Computed values

Formula & Space group & Theory & Compression modulus [GPa] \\
\hline
SnCaBa$_{2}$Te$_{4}$ & P2/m & DFT-PBEsol & 37 \\
ZrMg$_{2}$O$_{4}$ & C2/m & DFT-PBEsol & 135 \\